Crystal	Symmetry	Case	Theory	Remark	Ionisation energy [eV]
magnesium cadmium oxide Mg2CdO3	Immm	(010)-oriented surface, 6.7 Å slab	HSE06@PBE	-	6.22
ordered PtS0.25Se1.75	Pm	2D sheet, 2 ML	PBE+D3(BJ)	doubtful	4.76
InTaS2Se2	Pm	2D sheet, 1-layer-thick film	PBE+D3(BJ)	doubtful	5.58
ordered Ge2.5Si1.5C(010) slab	Cm	7.3 Å slab	DFT (PBE)	-	4.81
Mg6SeTe5(10-10) slab	P-3m1	10.7 Å slab	DFT (PBEsol)	-	4.83
Ta2O5 (tantalum pentoxide)	Pmmn	(010)-oriented surface, 13.0 Å slab	HSE06@PBE	-	6.82
Zn2SeTe	R3m	(11-20) surface, 8.4 Å film	HSE06@PBE	-	6.00
barium lead tin fluoride BaPbSn2F8	-	neutral F monovacancy (site 4 of 4) in a sheet, 24-atom simulation cell	MS2	doubtful	3.77
ordered Sn0.25Si0.75C(11-20) slab	R3m	6.4 Å slab	DFT (PBE)	-	5.20
CdHgSTe	P3m1	(11-20) surface, 6.6 Å film	hybrid DFT (HSE06)	-	6.06
LiCrPBr(11-20) slab	P3m1	7.0 Å slab	HSEsol	-	5.28
ordered Al0.5Ga0.5Cl3	-	2D sheet	DFT (r2SCAN)	-	8.30